Calculated properties

Crystal & Space group & experiment & Functional & Remark & Formation enthalpy [eV atom⁻¹] \\
\hline
TaNbSe$_5$ & Pm & - & MACE-MPA-0 (machine-learned potential) & - & -0.44 \\
K2Cu3Br5 & C2/m & - & SevenNet-l3i5+D3(BJ) (machine-learned potential) & - & -0.97 \\
Fe$_5$B$_2$Pb & I4/mcm & - & GGA-PBEsol & - & -0.02 \\
PdNi$_3$Ge$_2$ & P3m1 & - & optPBE-vdW & doubtful: it includes the strain energy of another functional's geometry & -0.22 \\
Lu$_2$Pt$_5$Si$_2$ & P4/mmm & - & r²SCAN & - & -1.16 \\
RbRuO$_3$ & R-3m & - & GGA-PBEsol & - & -1.30 \\
Ca2Ti2SnO8 & C2/m & - & GGA-PBEsol & - & -2.87 \\
Ni2CuSn & P4/mmm & - & HSE & doubtful: it includes the strain energy of another functional's geometry & -0.15 \\
MnFe$_2$PdPt$_2$ & P4mm & - & DFT-LDA & not the ground state; doubtful: it includes the strain energy of another functional's geometry & 0.01 \\
HgTe & P6$_4$22 & HgTe (cubic, F-43m): formation enthalpy -32.2 kJ/mol (298 K) & SevenNet-l3i5 (machine-learned potential) & - & -0.08 \\
YGaSnSi & P4/mmm & - & HSE & - & -0.41 \\
TaSn$_2$S$_4$Se$_2$ & C2/m & - & r2SCAN+rVV10 & doubtful: it includes the strain energy of another functional's geometry & -0.66 \\